r2SCAN+rVV10 predicts that SrAg2SiS4 (I222) has a volume per atom of 21.6 Å3/atom. DFT (r2SCAN) gives the Mn2CoAl2B2 (150) surface (#65) a γ_surf of 2.42 J/m^2. DFT (r2SCAN) predicts that a neutral Nb monovacancy in ZrNb7 (#166) has a total magnetic moment change ΔM upon vacancy formation of 0.00 Bohr magnetons. DFT (r2SCAN) gives DyCoSi2 (Cmcm) a shear modulus G of 67 GPa and a Young's modulus of elasticity of 172 GPa.